{"compound": "N(CH₃)₂ adsorbed on Rh(111) with an N precoverage of 6.0 nm⁻²", "system": "1.01 nm² cell", "method": "RPBE//rev-vdW-DF2", "remark": "the same calculation in rev-vdW-DF2 missed its lab check on clean surfaces; the layer has a lower arrangement that the search missed", "formation energy (against CH4(g), NH3(g) and H2(g)) [eV]": 3.05, "change in adsorption energy from the clean surface (positive if weaker) [eV]": 0.54}
{"compound": "elementary step N2H4* → NH2NH* + H* on (CH3)3CN-covered Mo(110) with 1.7 preadsorbed (CH3)3CN per nm²", "system": "surface cell area 1.75 nm²", "method": "r²SCAN+rVV10//rev-vdW-DF2", "remark": "not checked against measurements", "reaction energy (each species adsorbed separately) [eV]": -1.45}
{"compound": "InGaZnO₄ (amorphous)", "system": "O atom (bonded to 3 In and 1 Zn; 3.52 Å from the defect) at interstitial H (charge -1; as a hydroxyl; nearest metals Zn at 2.6 Å, Zn at 2.7 Å, In at 2.7 Å, Ga at 3.1 Å and Ga at 3.3 Å)", "method": "HSE06 on r²SCAN geometries", "remark": "such values missed their lab check; a learned potential made the glass; metals trap two of the electrons, and in HSE06 such forms are almost never as stable as charge +1; includes a lasting rearrangement of the glass", "quadrupole coupling C_Q of ¹⁷O [MHz]": 2.16}
{"compound": "clean Pt(111) vs. amorphous SiO₂ with 4.1 OH/nm²", "system": "initial uptake of HfCl4 after the inhibitor (dimethylamino)trimethylsilane (100 Pa; a full layer wherever it stays), precursor at 10 Pa", "method": "transition-state theory on r²SCAN+rVV10 (no better than guessing on published processes)", "remark": "this method missed its lab check on sticking probabilities; first steps on ideal surfaces, not a film's selectivity; one patch of a glass that a learned potential made; the slab has a lower form; this approach missed its lab check on selectivity; uptake on Pt(111) is rough; uptake on SiO2 may be too high", "log10 of the uptake rate on Pt(111) over that on SiO2 (150 °C)": 9.6}
{"compound": "free pair of neutral arsenic and cadmium atoms", "system": "lowest electronic state found, relative to the separate atoms", "method": "scalar-relativistic Hartree-Fock", "remark": "not checked against measurements", "interaction energy (1.3 Å apart) [eV]": 48.07, "interaction energy (1.4 Å apart) [eV]": 32.07, "interaction energy (1.5 Å apart) [eV]": 21.74, "interaction energy (1.6 Å apart) [eV]": 14.92, "interaction energy (1.8 Å apart) [eV]": 7.218, "interaction energy (2 Å apart) [eV]": 3.451}
{"compound": "Cl on O's site in amorphous Ga-Zn oxide (Ga:Zn = 2:1)", "system": "at an O site originally bonded to Ga at 1.87 Å, Ga at 1.90 Å, Ga at 1.94 Å", "method": "HSE06 (relaxed in HSE06)", "remark": "a learned potential made the glass; not checked against measurements; one site in one model", "reaction energy of filling the O vacancy (negative if favourable) (from ½Cl2, charge 0 when empty and +1 when filled, Fermi level at the conduction band minimum) [eV]": -1.18, "reaction energy of filling the O vacancy (negative if favourable) (from ½Cl2, charge +2 when empty and +1 when filled, Fermi level at the conduction band minimum) [eV]": -2.53}
{"compound": "zincblende gallium monophosphide", "space_group": "F-43m", "system": "point defect Cl(P), charge +2, no free-carrier scattering, 1e20 defects/cm³", "method": "PBEsol (partly with r²SCAN force constants) + T-matrix and Boltzmann transport", "remark": "the same calculation in r2SCAN missed its lab check on dopants that give free carriers; the defect's scattering is probably a little low", "lattice thermal conductivity at 300 K (with only the defect's force-constant change) [W/(m K)]": 35.6}
{"compound": "a-SiO₂ (normal density, bond-switching model)", "system": "one Ar atom, at one cell's lowest site, centred 3.12 Å from the nearest atom of the undisturbed glass, closest contact Ar to O 3.16 Å, at rest", "method": "r²SCAN+rVV10", "remark": "the glass is a bond-switching model", "Bader charge of Ar [e]": 0.00, "largest displacement of an atom of the glass [Å]": 0.05, "strain energy of the glass [eV]": 0.00}
{"compound": "NH₂⁻ formation from Nb(NH₂)₃ by gas-phase DEA with loss of neutral Nb(NH₂)₂", "method": "ωB97M-V//ωB97X-D3(BJ)", "remark": "not checked against measurements", "thermochemical threshold energy at 0 K [eV]": 3.24}
{"compound": "dissociation step *CH₂CCHCCH → *CH₂CCHC + *CH on the Al-terminated (001) facet of theta-phase CuAl₂", "method": "harmonic transition-state theory on r²SCAN+rVV10//rev-vdW-DF2", "remark": "the same calculation in rev-vdW-DF2 missed its lab check on barriers", "log10 of the forward rate constant in s⁻¹ (200 °C)": 3.8, "log10 of the forward rate constant in s⁻¹ (300 °C)": 5.4, "log10 of the forward rate constant in s⁻¹ (400 °C)": 6.6, "log10 of the reaction probability per collision from the gas (300 °C)": 0.0}
{"compound": "alpha-aluminum(III) oxide", "space_group": "R-3c", "system": "point defect Sn(Al), charge 0, spin 1/2, about C3 symmetry, nucleus: Al with 6 O at 1.85 to 1.97 Å, 3.67 Å from the atom with the most spin, mean of 3 alike", "method": "HSE06 hybrid DFT", "remark": "this charge is never the stable one; the isotropic part lacks core polarization", "principal ²⁷Al hyperfine value (smallest in size) [MHz]": 2.63, "principal ²⁷Al hyperfine value (middle in size) [MHz]": 2.97, "principal ²⁷Al hyperfine value (largest in size) [MHz]": 3.68}
{"compound": "(0001) surface of β-Si₃N₄ with NH₂ and NH coverages of 6.0 and 6.0 nm⁻²", "system": "Si atom (in Cl4H2NSi2; bonded to 3 Cl and Si) of the adsorbed product of the step N-Si(SiCl3)Cl2* + NH3 → N-Si(SiCl3)Cl(NH2)* + HCl (earlier: Si2Cl6 binds at N-H and loses Cl as HCl; SiCl3 = trichlorosilyl), coverage 0.67 per nm²", "method": "HSE06 ΔSCF on r²SCAN+rVV10 geometries", "remark": "not checked against measurements; the product may have lower forms", "core-level Si 2p3/2 binding-energy shift (relative to Si bonded to 3 Cl and Si in gaseous Si2Cl6) [eV]": -2.21}